Computed values

Cr3 V5 (P4/mmm), +2% strain along [110], no Poisson relaxation by DFT (LDA) → near-Fermi-level density of states (DOS, window half-width ≈ 0.2 eV) 1.178 states/eV per atom
In1 S1 (Pnnm), uniaxial strain ∥ [100]: +1.5% by TASK → electron effective mass m* 0.62 m0; vs experiment: unstrained In1 S1 (orthorhombic, Pnnm): electron mass 0.4 m_e